First-principles data

With r²SCAN+D3(BJ), we obtain for the (001) surface of La₂Rh₂Zn (C2/c) (3.8 Å thick film) a surface energy σ of 1.37 J m⁻². With N12, we obtain for a V_{Ba}⁰ center in Ba₂Pd₄SnSb₃ (P-4m2) (pure-element reservoirs, 30-atom supercell) (remark: doubtful: it includes the strain energy of another functional's geometry) a formation energy E_f of 3.68 eV. With DFT-LDA, we obtain for a neutral Pt-on-S antisite (site 6 of 6) in HfNbPtS6 (P3m1) (36-atom cell, from the pure elements) (remark: doubtful: it includes the strain energy of another functional's geometry) a formation energy E_f of 2.71 eV. Calculations on a V_{Si}⁰ center (next to 2 C) in disilicon carbide (Si₂C) (I-4m2) (Si-rich environment, 54 atoms per supercell) with r2SCAN meta-GGA (remark: doubtful) yield a formation energy E_f of -0.14 eV. Calculations on a S_{As} center in ordered InP₀.₇₅As₀.₂₅ (I2₁2₁2₁) (1-in-4 replacement) with r2SCAN meta-GGA yield a unit-cell parameter a of 5.967 Å, a unit-cell edge length b of 5.973 Å, a length of lattice vector c of 23.81 Å, an average distance from the impurity site to the 4 nearest atoms of 2.645 Å and a relative change in volume per atom of 0.421 %. With GGA-PBEsol, we obtain for a neutral Ti-on-Mn antisite in MnB2TiO6 (R-3) (40-atom cell) a total spin magnetic moment of the cell of 17 Bohr magnetons and a maximum site-projected spin moment of 4.202 Bohr magnetons. Calculations on a Biᵢ⁰ center in Rb₂KAu₃Bi₂ (R-3m) (pure-element reservoirs, 32-atom supercell) with LAK (remark: doubtful: it includes the strain energy of another functional's geometry) yield a formation energy E_f of 2.31 eV. With GGA-PBEsol, we obtain for the (101) surface of Hf₅MoRu₄ (P4/mmm) (12.6 Å thick film) a surface energy σ of 3.01 J m⁻².